DFT results

oxygen vacancy with incorporated fluorine near the interface between amorphous HfO2 and the amorphous SiO2 beneath it (0.8 Å into the amorphous SiO2 from interface 1) was studied in HSE06 (remark: one site in one model; shallow levels aren't counted), where its stable charge state across the a-HfO2 band gap equals 1 e.